Within r²SCAN, trigonal PtAg2 (#164) is found to have a bulk elastic modulus of 154 GPa.

hexagonal Ru2B3 (#194) was studied in r²SCAN, where its bulk elastic modulus equals 317 GPa.

Within r²SCAN, orthorhombic LaMn2SiN (#63) is found to have a bulk elastic modulus of 96 GPa.

monoclinic CoPO2Cl3 (#14) was studied in r²SCAN+U+rVV10, where its bulk elastic modulus equals 19 GPa.

cubic ScZr3Ru4Te4 (#215) was studied in r²SCAN, where its bulk elastic modulus equals 143 GPa.

marcasite lithium superoxide (#58) was studied in r²SCAN+rVV10, where its bulk elastic modulus equals 58 GPa.

Ti7B4O3 (Immm) was studied in r²SCAN, where its bulk elastic modulus equals 229 GPa.

Within r²SCAN+rVV10, In8AsP7 (F-43m) is found to have a bulk elastic modulus of 69 GPa.